DFT results

YCo4Sn12 in Im-3 / r2SCAN / E_f: 0.03 eV per atom
CoRhIr2 in No. 119 / r2SCAN / E_f: 0.00 eV per atom
Ag2PoSe3 in No. 15 / r2SCAN+rVV10 / E_f: -0.12 eV per atom
ZnGa2Al9 in No. 123 / r2SCAN / E_f: 0.05 eV per atom
BaAu2Sn4 in No. 136 / r2SCAN / E_f: -0.34 eV per atom
C13H12FNO4 in P-1 / r2SCAN+rVV10 / E_f: -0.37 eV per atom
HfNiPdIn in No. 216 / r2SCAN / E_f: -0.55 eV per atom
Ba2CuMgSb2F14 in No. 2 / r2SCAN+U / E_f: -3.08 eV per atom